DFT results

Within HSE06 ΔSCF on r2SCAN+rVV10 geometries, a surface Al atom (bonded to 6 O; 3.5 Å below the adsorbate-free surface's top heavy atom) beside intact adsorbed CH2 on amorphous Al2O3 with 7.2 OH per nm² (coverage 0.90 per nm²) (remark: one small patch, and a learned potential made the glass; the surface is metastable, as it has a lower form; at best metastable, as a reacted form is lower; a bond of the surface opens) is found to have a binding energy offset of the aluminum 2p3/2 photoemission peak from the substrate's own peak of -0.02 eV.